DFT results

At the BEEF-vdW level, the (10-10) face of Au7Cu2 [P-62m, #189] (6.7 Å thick film) (remark: doubtful: it includes the strain energy of another functional's geometry) shows a γ_surf of 0.9 J/m².

According to HSE, the (11-20) face of LaAu2ZnGa2 [P-3m1, #164] (4.4 Å thick film) (remark: doubtful: it includes the strain energy of another functional's geometry) has a γ_surf of 0.9 J/m².

According to PET-MAD-S 1.6 (machine-learned potential), the (101) face of Ti4NbGe3 [I4/mcm, #140] (11.3 Å thick film) has a γ_surf of 1.9 J/m².

At the r²SCAN level, the (11-20) face of PtCu2 [P-3m1, #164] (8.0 Å thick film) shows a γ_surf of 2.0 J/m².